Computed values

At the r²SCAN level, Sn-119 Mossbauer data on Mg-Pd-Sn compound Mg2Pd5Sn (space group Pbam, no. 55) shows an isomer shift (IS) at the Sn site relative to CaSnO3 or SnO2 of 1.46 mm/s, a Sn quadrupole splitting of -0.58 mm/s, a Vzz(Sn) of 6.71 ×10²¹ V/m² and a Sn quadrupolar asymmetry parameter ηQ of 0.53.

At the r²SCAN level, Sn-119 Mossbauer data on Ca-Ag-Sn compound Ca2Ag9Sn (space group R-3m, no. 166) shows an isomer shift (IS) at the Sn site relative to CaSnO3 or SnO2 of 2.72 mm/s, a Sn quadrupole splitting of 0.71 mm/s, a Vzz(Sn) of -8.57 ×10²¹ V/m² and a Sn quadrupolar asymmetry parameter ηQ of 0.00.

According to r²SCAN, the 119Sn Mössbauer spectrum of Ti5TaSn2 (space group P-4m2) has an isomer shift (IS) at the Sn site relative to CaSnO3 or SnO2 of 1.46 mm/s, a Sn quadrupole splitting of -0.08 mm/s, a Vzz(Sn) of 0.87 ×10²¹ V/m² and a Sn quadrupolar asymmetry parameter ηQ of 0.72.

According to r²SCAN, the 119Sn Mössbauer spectrum of La2Ir4SnAs3 (space group P-4m2) has an isomer shift (IS) at the Sn site relative to CaSnO3 or SnO2 of 1.70 mm/s, a Sn quadrupole splitting of 1.27 mm/s, a Vzz(Sn) of -15.4 ×10²¹ V/m² and a Sn quadrupolar asymmetry parameter ηQ of 0.00.

At the r²SCAN level, Sn-119 Mossbauer data on Mg-Au-Sn compound Mg4AuSn (space group Pnma, no. 62) shows an isomer shift (IS) at the Sn site relative to CaSnO3 or SnO2 of 2.15 mm/s, a Sn quadrupole splitting of -1.68 mm/s, a Vzz(Sn) of 19.7 ×10²¹ V/m² and a Sn quadrupolar asymmetry parameter ηQ of 0.40.

At the r²SCAN level, Sn-119 Mossbauer data on La-Sn-Bi compound La6SnBi (space group P4/mmm, no. 123) shows an isomer shift (IS) at the Sn site relative to CaSnO3 or SnO2 of 1.76 mm/s, a Sn quadrupole splitting of 0.02 mm/s, a Vzz(Sn) of -0.191 ×10²¹ V/m² and a Sn quadrupolar asymmetry parameter ηQ of 0.00.

At the r2SCAN+rVV10 level, Sn-119 Mossbauer data on mercury tin selenide Hg2SnSe4 (space group I-4, no. 82) shows an isomer shift (IS) at the Sn site relative to CaSnO3 or SnO2 of 1.64 mm/s, a Sn quadrupole splitting of 0.12 mm/s, a Vzz(Sn) of -1.42 ×10²¹ V/m² and a Sn quadrupolar asymmetry parameter ηQ of 0.00.

At the r²SCAN level, the 119Sn Mössbauer spectrum of A15 Mo3Sn (space group Pm-3n) shows an isomer shift (IS) at the Sn site relative to CaSnO3 or SnO2 of 1.26 mm/s and a Sn quadrupole splitting of 0.00 mm/s.

According to r2SCAN+rVV10, the 119Sn Mössbauer spectrum of RbCrSnTe3 (space group P21/m) has an isomer shift (IS) at the Sn site relative to CaSnO3 or SnO2 of 2.71 mm/s, a Sn quadrupole splitting of 0.75 mm/s, a Vzz(Sn) of -9.02 ×10²¹ V/m² and a Sn quadrupolar asymmetry parameter ηQ of 0.08.

According to r²SCAN, Sn-119 Mossbauer data on V-Mo-Sn compound V4Mo3Sn (space group P4/mmm, no. 123) has an isomer shift (IS) at the Sn site relative to CaSnO3 or SnO2 of 1.35 mm/s, a Sn quadrupole splitting of -0.15 mm/s, a Vzz(Sn) of 1.86 ×10²¹ V/m² and a Sn quadrupolar asymmetry parameter ηQ of 0.00.

At the r²SCAN level, Sn-119 Mossbauer data on Mg-Rh-Zn-Sn compound MgRh4Zn2Sn (space group P4/mmm, no. 123) shows an isomer shift (IS) at the Sn site relative to CaSnO3 or SnO2 of 1.29 mm/s, a Sn quadrupole splitting of -0.12 mm/s, a Vzz(Sn) of 1.39 ×10²¹ V/m² and a Sn quadrupolar asymmetry parameter ηQ of 0.00.

At the r²SCAN level, the 119Sn Mössbauer spectrum of Li2Mg2RuPdSn2 (space group P-4m2) shows an isomer shift (IS) at the Sn site relative to CaSnO3 or SnO2 of 1.54 mm/s, a Sn quadrupole splitting of 0.66 mm/s, a Vzz(Sn) of -7.27 ×10²¹ V/m² and a Sn quadrupolar asymmetry parameter ηQ of 0.78.